Crystal & Case & Functional & Remark & Result \\
\hline
aqueous cleavage of the Si-Cl bond of Si(OSiH3)(OH)2-Cl (a cluster model of SiO2 with leftover Cl) by HF & extra explicit waters: 3, etchant: 1 M, mechanism: associative & ωB97M-V/C-PCM//B3LYP-D4 & this method missed its lab check & Gibbs free energy of association of the separated reactants into the reactant complex at 25 °C 27.9 kJ/mol; free energy of activation from the separated reactants to the first transition state at 25 °C (Si–F bond formation with 2 hydrogen transfers) 47.7 kJ/mol; Gibbs free energy of the intermediate (adduct) relative to the separated reactants at 25 °C 23.9 kJ/mol; relative free energy of TS2 at 25 °C (Si-Cl cleavage, separated reactants taken as zero) 23.1 kJ/mol; product-complex free energy at 25 °C, referenced to the free reactants -24.0 kJ/mol \\
aqueous-phase Ge–H bond breaking induced by HF$_{2}$⁻ in the Ge(SiH$_{3}$)$_{3}$–H cluster representing SiGe & with 3 extra water molecules treated explicitly, 1 mol L⁻¹ etchant, direct pathway involving no adduct & ωB97M-V/SMD//B3LYP-D4 & this method missed its lab check & Gibbs free energy of association of the separated reactants into the reactant complex at 25 °C 29.9 kJ/mol; relative Gibbs free energy of the TS for Ge–F formation, Ge–H cleavage and H transfer at 25 °C (separated reactants = 0) 138.9 kJ/mol; product-complex free energy at 25 °C, referenced to the free reactants 22.3 kJ/mol \\
the aqueous cleavage of the Ge-Ge bond of GeH(GeH3)(SiH3)-GeH3 (a cluster model of SiGe) by HF & 3 further explicit waters, etchant at 1 mol/L, direct path with no adduct & ωB97M-V/C-PCM//B3LYP-D4 & this method missed its lab check & Gibbs free energy of association of the separated reactants into the reactant complex at 25 °C 41.1 kJ/mol; activation free energy with respect to the isolated reactants at 25 °C (Ge–Ge scission with Ge–F formation and 4 H transfers) 177.8 kJ/mol; product-complex free energy at 25 °C, referenced to the free reactants 48.8 kJ/mol \\
hydrolytic Si–N scission mediated by aqueous H$_{2}$SO$_{4}$ in a Si(NHSiH$_{3}$)$_{3}$-NH$_{2}$ cluster representing silicon nitride & 3 additional explicit water molecules, 1 M preassociated etchant, associative pathway & ωB97M-V/SMD//B3LYP-D4 & this method missed its lab check & Gibbs free energy of association of the separated reactants into the reactant complex at 25 °C -25.2 kJ/mol; Gibbs free energy change at 25 °C from the separated reactants to transition state 1 (Si-O bond-forming step) 9.6 kJ/mol; relative free energy ΔG of the adduct IM1 at 25 °C (separated reactants taken as zero) -2.8 kJ/mol; G(TS2) − G(separated reactants) for H transfer at 25 °C 9.0 kJ/mol; ΔG(separated reactants → adduct Int2) at 25 °C -1.7 kJ/mol; relative free energy ΔG of the adduct INT3 at 25 °C with the separated reactants as reference -42.6 kJ/mol \\
Sc(OH)$_{2}$(H$_{2}$O)–OSc(OH)$_{2}$(H$_{2}$O) + H$_{3}$O⁺(aq) (Sc–O acid hydrolysis, Sc$_{2}$O$_{3}$ cluster model) & 3 additional explicit water molecules, 1 M etchant, hydrolysis & LC-ωPBE-D3(BJ)/SMD//B3LYP-D4 & this method missed its lab check; includes the metal's uptake of water; the metal may hold too few waters; forms with a further bridge, which can be much lower, were left out & Gibbs free energy of association of the separated reactants into the reactant complex at 25 °C -106.9 kJ/mol; G(TS) − ΣG(isolated reactants) for Sc–O bond cleavage at 25 °C -46.2 kJ/mol; product-complex free energy at 25 °C, referenced to the free reactants -55.2 kJ/mol \\
aqueous Ti-O scission with the HF/H$_{3}$O⁺ pair as the etchant (Ti(OH)$_{2}$F-OTi(OH)$_{3}$ cluster for TiO$_{2}$) & route starting with metal binding of the new group, in 1 M pre-associated etchant with 3 extra explicit solvent waters & PBE0-D3(BJ)/SMD//B3LYP-D4 & this method missed its lab check; includes the metal's uptake of water; the metal may hold too few waters; forms with a further bridge, which can be much lower, were left out & Gibbs free energy of association of the separated reactants into the reactant complex at 25 °C -3.1 kJ/mol; relative free energy ΔG of IM1 at 25 °C (bond still intact, new ligand other than water at the metal centre, separated reactants taken as zero) -57.4 kJ/mol; G(TS2) − G(separated reactants) for H transfer at 25 °C -23.6 kJ/mol; G$_{rel}$ of intermediate 2 after coordination of a new non-water ligand to the metal and before bond cleavage (25 °C, reference: separated reactants) -31.0 kJ/mol; Gibbs free energy of TS3 (Ti-O bond cleavage) relative to the separated reactants at 25 °C -1.8 kJ/mol; product-complex free energy at 25 °C, referenced to the free reactants -20.4 kJ/mol \\
aqueous reaction of water with the ZrO$_{2}$ model cluster ZrF$_{3}$-OZr(OH)$_{3}$ that breaks the Zr–O bond & hydrolyzed in pure water, 3 more waters included explicitly & PBE0-D3(BJ)/SMD//B3LYP-D4 & this method missed its lab check; includes the metal's uptake of water; the metal may hold too few waters; forms with a further bridge, which can be much lower, were left out & Gibbs free energy of association of the separated reactants into the reactant complex at 25 °C -65.0 kJ/mol; G(TS) − ΣG(isolated reactants) for Zr–O bond cleavage at 25 °C -16.9 kJ/mol; product-complex free energy at 25 °C, referenced to the free reactants -53.5 kJ/mol \\
aqueous cleavage of the Si-H bond of Si(SiH3)(CH3)(OH)-H (a cluster model of silicon with carbon) by F⁻ & extra explicit waters: 3, etchant: 1 M, mechanism: associative & DLPNO-CCSD(T)/CBS//B3LYP-D4 plus ωB97M-V/SMD solvation & this method missed its lab check & Gibbs free energy of association of the separated reactants into the reactant complex at 25 °C 22.9 kJ/mol; relative free energy ΔG of the adduct IM1 at 25 °C (separated reactants taken as zero) 50.0 kJ/mol; relative free energy of TS2 at 25 °C (Si-H cleavage, separated reactants taken as zero) 92.9 kJ/mol; ΔG(separated reactants → Int2) at 25 °C, with the bond cleaved and a new substituent on the central atom 74.1 kJ/mol; product-complex free energy at 25 °C, referenced to the free reactants -57.4 kJ/mol \\
aqueous-phase scission of the germanium–tin bond in Ge(OH)$_{3}$-SnH$_{3}$ (a molecular model for GeSn) by the HF$_{2}$⁻ ion & extra explicit waters: 3, etchant: 1 M, mechanism: associative & PBE0-D3(BJ)/SMD//B3LYP-D4 & this method missed its lab check & Gibbs free energy of association of the separated reactants into the reactant complex at 25 °C 17.4 kJ/mol; Gibbs free energy change at 25 °C from the separated reactants to transition state 1 (Ge-F bond-forming step) 43.7 kJ/mol; relative free energy ΔG of the adduct IM1 at 25 °C (separated reactants taken as zero) 39.1 kJ/mol; relative free energy of TS2 at 25 °C (Ge-Sn cleavage, separated reactants taken as zero) 104.5 kJ/mol; ΔG(separated reactants → Int2) at 25 °C, with the bond cleaved and a new substituent on the central atom 90.8 kJ/mol; G$_{rel}$ of TS3 (Ge–F formation + H transfer, 25 °C, zero at isolated reactants) 110.4 kJ/mol \\
aqueous Si–C bond cleavage by H2O, assisted by NH$_{3}$, in the low-k organosilicate model cluster Si(OH)$_{3}$-CH$_{3}$ & extra explicit waters: 3, etchant: 1 M, mechanism: associative & ωB97M-V/C-PCM//B3LYP-D4 & this method missed its lab check & Gibbs free energy of association of the separated reactants into the reactant complex at 25 °C 13.8 kJ/mol; free energy of TS1 (Si–O formation with H transfer) relative to the isolated reactants at 25 °C 70.4 kJ/mol; Gibbs free energy of the intermediate (adduct) relative to the separated reactants at 25 °C 68.8 kJ/mol; Gibbs free energy change ΔG on going from the separated reactants to the second TS (Si–C scission and hydrogen transfer) at 25 °C 160.6 kJ/mol; product-complex free energy at 25 °C, referenced to the free reactants -64.5 kJ/mol \\
combined attack of HF and H$_{3}$O⁺ in water that cleaves the Ta–N bond of the oxidized tantalum nitride surface model TaO(OH)$_{2}$-NHTaO(OH)$_{2}$ & route starting with metal binding of the new group, in 1 M pre-associated etchant with 3 extra explicit solvent waters & LC-ωPBE-D3(BJ)/SMD//B3LYP-D4 & this method missed its lab check; includes the metal's uptake of water; the metal may hold too few waters; forms with a further bridge, which can be much lower, were left out & Gibbs free energy of association of the separated reactants into the reactant complex at 25 °C -127.7 kJ/mol; free energy of TS1 (Ta–F formation with H transfer) relative to the isolated reactants at 25 °C -115.3 kJ/mol; Gibbs energy with respect to the infinitely separated reactants of the intermediate with the bond intact and a new group other than water coordinated to the metal at 25 °C -179.4 kJ/mol; relative free energy of TS2 at 25 °C (Ta-N cleavage, separated reactants taken as zero) -121.6 kJ/mol; product-complex free energy at 25 °C, referenced to the free reactants -230.8 kJ/mol \\
aqueous cleavage of the Ge-Si bond of GeH2-Si on an edge of a ten-atom cage cut from silicon and capped with H, as on a (100) face, with Si elsewhere (a cluster model of SiGe) by HF & with 3 extra water molecules treated explicitly, 1 mol L⁻¹ etchant, direct pathway involving no adduct & ωB97M-V/C-PCM//B3LYP-D4 & this method missed its lab check & Gibbs free energy of association of the separated reactants into the reactant complex at 25 °C 38.9 kJ/mol; ΔG(TS) vs. isolated reactants at 25 °C (Ge–F formation, Ge–Si scission, 4 H transfers) 189.1 kJ/mol; product-complex free energy at 25 °C, referenced to the free reactants 55.1 kJ/mol \\